First-principles data

* K2Se3Si [C2/m]: r²SCAN+rVV10 enthalpy of formation -1.13 eV/atom
* AgNi2Sn4 [R-3m]: r²SCAN enthalpy of formation -0.11 eV/atom
* BRu3Zr [Pm-3m]: r²SCAN enthalpy of formation -0.50 eV/atom
* CuMnS4 [P21/c]: r²SCAN enthalpy of formation -0.45 eV/atom
* Cu6Pd12Pt [R-3]: r²SCAN enthalpy of formation -0.07 eV/atom
* Ag2AlInPd2Ti2 [P-4m2]: r²SCAN enthalpy of formation -0.39 eV/atom
* Mg3Pt2Rh [P4/mmm]: r²SCAN enthalpy of formation -0.77 eV/atom
* C3H6BrLiN2 [P2_1/c]: r²SCAN+rVV10 enthalpy of formation -0.29 eV/atom
* GaS3Si [P-31m]: r²SCAN+rVV10 enthalpy of formation -0.65 eV/atom
* rock-salt SnSb [Fm-3m]: r²SCAN+rVV10 enthalpy of formation -0.01 eV/atom
* Au2NbNi3 [Cmmm]: r²SCAN enthalpy of formation -0.10 eV/atom
* CuMg4Pt5 [P4/mmm]: r²SCAN enthalpy of formation -0.76 eV/atom